Simulation summary

[DD-RSH-CAM] YAG (Y3Al5O12) [No. 230], Nb dopant on an Y site (NbY): distance from the Nb atom to its nearest neighbour, O (charge +2) = 2.08 Å, displacement of the Nb atom from the lattice site (charge +2) = 0.01 Å, distance from the Nb atom to its nearest neighbour, O (charge +1) = 2.14 Å, displacement of the Nb atom from the lattice site (charge +1) = 0.00 Å, distance from the Nb atom to its nearest neighbour, O (charge 0) = 2.25 Å, displacement of the Nb atom from the lattice site (charge 0) = 0.00 Å
[HSE06] trigonal YOF, Nb dopant on an Y site (NbY): distance from the Nb atom to its nearest neighbour, O (charge -2) = 2.05 Å, displacement of the Nb atom from the lattice site (charge -2) = 0.84 Å, distance from the Nb atom to its nearest neighbour, O (charge -3) = 2.17 Å, displacement of the Nb atom from the lattice site (charge -3) = 0.88 Å